Simulation summary

Mg3P2O8 in No. 64, +1% equibiaxial strain in (001) / GGA-PBEsol (remark: doubtful) / hole mass (harmonic mean over directions): 2.812 m_e
C6H4N2O in No. 14, at a pressure of 0.5 GPa / mTASK (remark: doubtful) / hole mass (harmonic mean over directions): 4.429 m_e
wolframite-type InVO4, ε_biax = +2.4% in the (001) plane, all other strains zero / GGA-PBEsol / hole mass (harmonic mean over directions): 1.268 m_e / energy relative to the unstrained cell: 13.33 meV/atom / mean in-plane stress, positive in tension: 8.049 GPa
InF3 in No. 167, -1% equibiaxial strain in (0001) / r²SCAN (remark: doubtful) / hole mass (harmonic mean over directions): 3.153 m_e
Bi2O3 in No. 114, -0.5% equibiaxial strain in (001) / GGA-PBEsol / hole mass (harmonic mean over directions): 3.758 m_e / energy relative to the unstrained cell: 0.360 meV/atom / mean in-plane stress, positive in tension: -0.347 GPa
Ba2ZnUO6 in No. 225 / r²SCAN (remark: doubtful) / hole mass (harmonic mean over directions): 1.359 m_e
C20H18 in No. 5 / r2SCAN+rVV10 / hole mass (harmonic mean over directions): 3.049 m_e
La2PbI2 in No. 166, -0.5% equibiaxial strain in (001) / vdW-DF3-opt1 (remark: doubtful: the gap is so narrow that the bands may be inverted) / hole mass (harmonic mean over directions): 0.598 m_e
PbGe7SeTe7 in No. 8 / r²SCAN / hole mass (harmonic mean over directions): 0.228 m_e
MgCdCoAs2O8 in No. 1, +0.8% equibiaxial strain in (001) / r²SCAN (remark: doubtful) / hole mass (harmonic mean over directions): 5.361 m_e
InAlSb2 in R3m / GGA-PBEsol / hole mass (harmonic mean over directions): 0.072 m_e
KBiSeTe in No. 160 / GGA-PBEsol (remark: doubtful) / hole mass (harmonic mean over directions): 1.576 m_e
C22H14N2O2S in No. 15, -0.8% equibiaxial strain in (100) / r2SCAN+D4 (remark: doubtful) / hole mass (harmonic mean over directions): 7.767 m_e
elpasolite Cs2NaYBr6 / BLYP (remark: doubtful) / hole mass (harmonic mean over directions): 1.534 m_e
GaAlSe3 in No. 36, ε_biax = +2.4% in the (010) plane, all other strains zero / r2SCAN+D3(BJ) / hole mass (harmonic mean over directions): 0.576 m_e / energy relative to the unstrained cell: 12.26 meV/atom / mean in-plane stress, positive in tension: 3.530 GPa
beta-CuCNS in No. 160, +0.8% uniaxial deformation along [11-20] / r²SCAN / hole mass (harmonic mean over directions): 0.705 m_e / energy relative to the unstrained cell: 0.087 meV/atom / uniaxial stress, positive in tension: 0.297 GPa
HBr phase III in No. 36, -2.4% equibiaxial strain in (001) / PBEsol+D3(BJ) / hole mass (harmonic mean over directions): 1.131 m_e
C4H4Br2 in No. 2 / r2SCAN+D4 / hole mass (harmonic mean over directions): 3.047 m_e
K4BeAsP in No. 160 / HSE (remark: doubtful) / hole mass (harmonic mean over directions): 2.445 m_e
Pb2Ta2O7 in C2/m / SG4 / hole mass (harmonic mean over directions): 0.764 m_e
C4H16B5NO11 in No. 1, +1.5% equibiaxial strain in (001) / r2SCAN+rVV10 (remark: doubtful: the cell isn't fully relaxed) / hole mass (harmonic mean over directions): 8.614 m_e / mean in-plane stress, positive in tension: 0.453 GPa
Ga2Se2Te in No. 109, -0.5% equibiaxial strain in (100) / MS2 / hole mass (harmonic mean over directions): 0.501 m_e / energy relative to the unstrained cell: 0.354 meV/atom / mean in-plane stress, positive in tension: -0.279 GPa
Rb2LiAuH6 in No. 139 / DFT-LDA / hole mass (harmonic mean over directions): 0.733 m_e
C6Cl4F8N2O6 in P-1 / vdW-DF3-opt2 (remark: doubtful) / hole mass (harmonic mean over directions): 2.731 m_e